r2SCAN+rVV10 gives a free-standing (110) film of 8 cation layers cut from monoclinic (P21/c) Hf0.5Zr0.5O2 (Hf and Zr in alternate planes, with 1 NH3 taken up on each face per 38 Å² cell) (remark: not checked against measurements; sensitive to the arrangement of H; the k-mesh can miss a band edge) an E_vac − E_CBM(bulk) at the surface with the higher vacuum level of 0.62 eV and an Eea relative to the bulk conduction-band edge (face with the lower vacuum energy) of 0.45 eV.